DFT results

PtZr2S6 (P-31m, no. 162), under biaxial strain of +2% in the (0001) plane, other dimensions fixed by rev-vdW-DF2 -> lowest photon energy hν with α ≥ 10 μm⁻¹ 1.463 eV, reflectance R at λ = 589 nm 38.79 %, refractive index at 589 nm 3.340, extinction coefficient at 589 nm 1.729, refractive index at 193 nm 1.856, extinction coefficient at 193 nm 1.620
SrCa4MgO6 (C2/m) by r2SCAN meta-GGA -> lowest photon energy hν with α ≥ 10 μm⁻¹ 4.886 eV, reflectance R at λ = 589 nm 9.777 %, refractive index at 589 nm 1.910, extinction coefficient at 589 nm 0.000, refractive index at 193 nm 2.185, extinction coefficient at 193 nm 0.634
Mg3BN3 (P4/mmm, no. 123), -2% equibiaxial strain in (001) by r2SCAN meta-GGA -> lowest photon energy hν with α ≥ 10 μm⁻¹ 3.866 eV, reflectance R at λ = 589 nm 13.40 %, refractive index at 589 nm 2.146, extinction coefficient at 589 nm 0.122, refractive index at 193 nm 2.305, extinction coefficient at 193 nm 0.674
Cd2Mg2SeTe3 (Amm2, no. 38) by r2SCAN meta-GGA -> lowest photon energy hν with α ≥ 10 μm⁻¹ 2.986 eV, reflectance R at λ = 589 nm 21.26 %, refractive index at 589 nm 2.699, extinction coefficient at 589 nm 0.170, refractive index at 193 nm 2.069, extinction coefficient at 193 nm 2.044
thortveitite-type Sc2Ge2O7 by BEEF-vdW -> lowest photon energy hν with α ≥ 10 μm⁻¹ 4.700 eV, reflectance R at λ = 589 nm 11.32 %, refractive index at 589 nm 2.014, extinction coefficient at 589 nm 0.000, refractive index at 193 nm 2.245, extinction coefficient at 193 nm 1.049; vs measured: refractive index 1.847
Ge2O3H2 (R-3, no. 148) by TM -> lowest photon energy hν with α ≥ 10 μm⁻¹ 5.347 eV, reflectance R at λ = 589 nm 7.194 %, refractive index at 589 nm 1.733, extinction coefficient at 589 nm 0.000, refractive index at 193 nm 2.208, extinction coefficient at 193 nm 0.638
AlInZn3Se6 (R3, no. 146) by B3LYP -> lowest photon energy hν with α ≥ 10 μm⁻¹ 3.811 eV, reflectance R at λ = 589 nm 19.15 %, refractive index at 589 nm 2.556, extinction coefficient at 589 nm 0.000, refractive index at 193 nm 2.574, extinction coefficient at 193 nm 1.743
Bi3O4At (P4/mmm) by HSE06 hybrid DFT -> lowest photon energy hν with α ≥ 10 μm⁻¹ 3.327 eV, reflectance R at λ = 589 nm 22.16 %, refractive index at 589 nm 2.778, extinction coefficient at 589 nm 0.035, refractive index at 193 nm 2.068, extinction coefficient at 193 nm 1.930
ZrHfSi4C6 (Cm, no. 8) by DFT (PBEsol) -> lowest photon energy hν with α ≥ 10 μm⁻¹ 2.172 eV, reflectance R at λ = 589 nm 37.60 %, refractive index at 589 nm 4.128, extinction coefficient at 589 nm 0.409, refractive index at 193 nm 2.385, extinction coefficient at 193 nm 1.668
SrO2 (Pnma), +0.8% biaxial strain in the (001) plane by r2SCAN meta-GGA -> lowest photon energy hν with α ≥ 10 μm⁻¹ 6.548 eV, reflectance R at λ = 589 nm 6.918 %, refractive index at 589 nm 1.714, extinction coefficient at 589 nm 0.000, refractive index at 193 nm 1.948, extinction coefficient at 193 nm 0.134
InKFr2Cl6 (Fm-3m, no. 225) by TPSSh -> lowest photon energy hν with α ≥ 10 μm⁻¹ 5.611 eV, reflectance R at λ = 589 nm 6.664 %, refractive index at 589 nm 1.696, extinction coefficient at 589 nm 0.000, refractive index at 193 nm 1.904, extinction coefficient at 193 nm 0.007
CClN (I4mm, no. 107), pressure: 2 GPa by r2SCAN+D3(BJ) -> lowest photon energy hν with α ≥ 10 μm⁻¹ 6.608 eV, reflectance R at λ = 589 nm 7.455 %, refractive index at 589 nm 1.751, extinction coefficient at 589 nm 0.000, refractive index at 193 nm 2.658, extinction coefficient at 193 nm 0.032